1. LaPtAl (Pnma): r2SCAN unscreened Drude plasma frequency ħω_p 2.62 eV, minimum unscreened plasma energy over polarizations 2.10 eV, energy of the lowest plasmon mode 13.43 eV, −ε′/ε″ (633 nm) 0.05, solar absorptivity of the opaque material 42 %, daylight transmission at 10 nm thickness 28 %
2. MgIrAl2 (Cmcm, No. 63): r2SCAN unscreened Drude plasma frequency ħω_p 5.58 eV, minimum unscreened plasma energy over polarizations 2.75 eV, energy of the lowest plasmon mode 17.57 eV, −ε′/ε″ (633 nm) 0.62, solar absorptivity of the opaque material 35 %, daylight transmission at 10 nm thickness 34 %
3. ScPdZn2 (Fm-3m, No. 225): r2SCAN unscreened Drude plasma frequency ħω_p 5.30 eV, energy of the lowest plasmon mode 12.76 eV, −ε′/ε″ (633 nm) 0.56, solar absorptivity of the opaque material 43 %, daylight transmission at 10 nm thickness 41 %, interband ε2 averaged over 800–2500 nm 18
4. Ti2AgSn (P4/mmm, No. 123): r2SCAN unscreened Drude plasma frequency ħω_p 3.04 eV, minimum unscreened plasma energy over polarizations 1.37 eV, energy of the lowest plasmon mode 14.37 eV, solar absorptivity of the opaque material 47 %, daylight transmission at 10 nm thickness 26 %, hyperbolic bandwidth 0.00 eV
5. MgTaRhIr (I-4m2): r2SCAN unscreened Drude plasma frequency ħω_p 4.64 eV, minimum unscreened plasma energy over polarizations 1.59 eV, energy of the lowest plasmon mode 17.88 eV, solar absorptivity of the opaque material 43 %, daylight transmission at 10 nm thickness 20 %, hyperbolic bandwidth 0.00 eV
6. TmPtIn (P-62m, No. 189): r2SCAN unscreened Drude plasma frequency ħω_p 4.07 eV, minimum unscreened plasma energy over polarizations 3.28 eV, solar absorptivity of the opaque material 45 %, daylight transmission at 10 nm thickness 26 %, interband ε2 averaged over 800–2500 nm 23
7. Ti2AuZn (Pmmm, No. 47): r2SCAN unscreened Drude plasma frequency ħω_p 4.30 eV, minimum unscreened plasma energy over polarizations 3.45 eV, energy of the lowest plasmon mode 13.58 eV, −ε′/ε″ (633 nm) 0.02, solar absorptivity of the opaque material 41 %, daylight transmission at 10 nm thickness 27 %
8. La12Ir6In (Im-3): r2SCAN unscreened Drude plasma frequency ħω_p 1.88 eV, energy of the lowest plasmon mode 11.26 eV, −ε′/ε″ (633 nm) 0.21, solar absorptivity of the opaque material 42 %, daylight transmission at 10 nm thickness 28 %, interband ε2 averaged over 800–2500 nm 43
9. MgNiAl5 (P4/mmm, No. 123): r2SCAN unscreened Drude plasma frequency ħω_p 6.33 eV, minimum unscreened plasma energy over polarizations 5.87 eV, energy of the lowest plasmon mode 15.74 eV, −ε′/ε″ (633 nm) 0.51, solar absorptivity of the opaque material 28 %, daylight transmission at 10 nm thickness 13 %
10. ScTaFe2 (P4/mmm): r2SCAN unscreened Drude plasma frequency ħω_p 3.37 eV, minimum unscreened plasma energy over polarizations 2.56 eV, energy of the lowest plasmon mode 9.78 eV, solar absorptivity of the opaque material 46 %, daylight transmission at 10 nm thickness 21 %, hyperbolic bandwidth 0.00 eV
11. Sc6Sn2CO (Fm-3m, No. 225): r2SCAN unscreened Drude plasma frequency ħω_p 2.60 eV, energy of the lowest plasmon mode 14.67 eV, solar absorptivity of the opaque material 54 %, daylight transmission at 10 nm thickness 45 %, interband ε2 averaged over 800–2500 nm 17
12. Hf2InB (R-3m, No. 166): r2SCAN unscreened Drude plasma frequency ħω_p 4.71 eV, minimum unscreened plasma energy over polarizations 3.33 eV, energy of the lowest plasmon mode 15.75 eV, solar absorptivity of the opaque material 47 %, daylight transmission at 10 nm thickness 26 %, hyperbolic bandwidth 0.00 eV
13. InZrSeS (R3m): r2SCAN unscreened Drude plasma frequency ħω_p 3.50 eV, minimum unscreened plasma energy over polarizations 1.81 eV, energy of the lowest plasmon mode 1.70 eV, photon-energy span of the clear window above the plasmon 0.00 eV, solar absorptivity of the opaque material 56 %, daylight transmission at 10 nm thickness 40 %
14. Hf4AgZn (P4/mmm, No. 123): r2SCAN unscreened Drude plasma frequency ħω_p 3.20 eV, minimum unscreened plasma energy over polarizations 2.51 eV, energy of the lowest plasmon mode 13.53 eV, solar absorptivity of the opaque material 45 %, daylight transmission at 10 nm thickness 22 %, hyperbolic bandwidth 0.00 eV
15. BiZr2O2 (I4/mmm, No. 139): r2SCAN unscreened Drude plasma frequency ħω_p 2.89 eV, minimum unscreened plasma energy over polarizations 1.83 eV, energy of the lowest plasmon mode 6.64 eV, interband transition threshold 0.39 eV, solar absorptivity of the opaque material 59 %, daylight transmission at 10 nm thickness 38 %
16. ordered Mg2.5Zn0.5Ga (P6_3/mmc, No. 194): r2SCAN unscreened Drude plasma frequency ħω_p 4.71 eV, minimum unscreened plasma energy over polarizations 3.89 eV, energy of the lowest plasmon mode 12.13 eV, −ε′/ε″ (633 nm) 0.13, solar absorptivity of the opaque material 31 %, daylight transmission at 10 nm thickness 7 %